{"compound": "CsUMoO6", "space_group": "Imma", "method": "HSE06", "largest sphere-integrated Mo moment magnitude [Bohr magnetons]": 0.49, "largest sphere-integrated U moment magnitude [Bohr magnetons]": 0.12}
{"compound": "Cu2CrCl6", "space_group": "P-1", "method": "HSE06", "largest sphere-integrated Cr moment magnitude [Bohr magnetons]": 2.77, "largest sphere-integrated Cu moment magnitude [Bohr magnetons]": 0.35}